r²SCAN+rVV10//rev-vdW-DF2 predicts that the surface reaction CHC(O)CCHCHC_ads → CCHCHCCO_ads + CH_ads over Pt(111) (remark: not checked against measurements) has a reaction energy (each species adsorbed separately) of -0.84 eV.
r²SCAN+rVV10//rev-vdW-DF2 gives the elementary step cyclo[CH(SiI)CHCHCHCH]* → (Cp)* + SiI* on Ni/Si-terminated (010) NiSi in the b < a < c axis convention (remark: not checked against measurements) a reaction energy (each species adsorbed separately) of -0.27 eV.
optB88-vdW//rev-vdW-DF2 predicts that the reaction Al(C2H5)2(hfac)* → Al(C2H5)2* + hfac* on Al/Cu-terminated θ-CuAl2(101) (hfac: hexafluoroacetylacetonate) (remark: this method puts whole depositions too far uphill; the surface itself rearranges) has a reaction energy (each species adsorbed separately) of 0.68 eV.
rev-vdW-DF2//r²SCAN+rVV10 predicts that the reaction C2H2(g) → C2H2* (addition to dangling bonds; one C atom bonds to each site) at two neighbouring rebonded atoms at a step's foot (bare Si and bare Si) on clean stepped Si(001)-2×1 with rebonded SB steps (4.73 nm² simulation cell) (remark: not checked against measurements; a structure isn't fully relaxed; its electronic state is in doubt; the steps were kept buckled, though a level form with spins is lower in some methods) has a reaction energy (from the separated reactants to the product) of -2.98 eV.
r²SCAN+rVV10//rev-vdW-DF2 gives the reaction Hf(N(CH3)2)2(NH3)(Cp)* → Hf(N(CH3)2)(NH3)(Cp)* + N(CH3)2* on Hf/N-terminated HfN(100) (remark: this method puts whole depositions too far uphill) a reaction energy (each species adsorbed separately) of 0.10 eV.
optB88-vdW//rev-vdW-DF2 gives the step ZrF$_4$* + SiH$_3$* → ZrF$_3$* + SiH$_3$F* on the Si-terminated (021) facet of ZrSi$_2$ (axes c < a < b) (remark: this method puts whole depositions too far uphill) a reaction energy (each species adsorbed separately) of 0.86 eV.
r²SCAN+rVV10//rev-vdW-DF2 gives the reaction Ti(cyclo[CCHCHCHCH])(CH3)2(Cp)* → Ti(CH3)2(Cp)* + cyclo[CCHCHCHCH]* on Si-terminated C49-TiSi2(021) (axes a < c < b) (remark: this method puts whole depositions too far uphill) a reaction energy (each species adsorbed separately) of -0.20 eV.
rev-vdW-DF2 on r²SCAN+rVV10 geometries gives the reaction Ta-N + HBr → Ta-Br + H-N of one molecule with one Ta-N bond in amorphous Ta3N5 (at one 2.18 Å bond picked as typical, with the attacked Ta bonded to 6 N, and the leaving N to 3 Ta at angles of 92° and 95° to the bond) (remark: the same calculation in r2SCAN+rVV10 missed its lab check on reaction energies; a learned potential made the glass; other bonds change too; the search is unsure in glasses with a metal; the molecule falls apart with no barrier; the attacked bond doesn't fully break; the energy may include a settling of the glass) a reaction energy (from the free gas and the empty glass, negative if favourable) of 1.97 eV.